Sr4Te3S (space group P2/c) by r²SCAN+rVV10 (remark: without LO-TO splitting) -> highest Γ-point phonon frequency 184 cm^-1
ZnCu$_{6}$ (space group No. 148) by r2SCAN -> ħω_p 9.2 eV, rms Fermi velocity √⟨v_F²⟩ 1.17 ×10⁶ m/s, spin-summed density of states at the Fermi energy 0.28 per eV per atom, electron–phonon coupling constant λ 0.16, transport electron-phonon coupling constant 0.18, median phonon energy weighted by α_tr²F(ω)/ω 17 meV
V$_{2}$CrKO$_{7}$ (space group No. 13), at 600 K by r²SCAN+U -> median free path of the heat carriers 7.4 nm, median group velocity v$_{g}$ of the heat carriers 3.0 km s⁻¹, median lifetime of heat-carrying phonons 2.2 ps
MgCaSrAsP (space group No. 36) by r²SCAN+rVV10 -> maximum phonon frequency 343 cm^-1, highest zone-center longitudinal optical phonon frequency 343 cm^-1, DOS-weighted average phonon frequency ω$_{av}$ 182 cm^-1, Debye temperature from the mean lattice vibrational frequency 348 K, largest phonon band gap 0 cm^-1, zero-point energy correction 33.8 meV per atom